First-principles data

Within r²SCAN, PtSe2 [P-3m1] is found to have a unit-cell edge length a of 3.721 Å and a cell length c of 5.793 Å. Measurements on it find a = 3.724, c = 5.062 Å (trigonal, C6).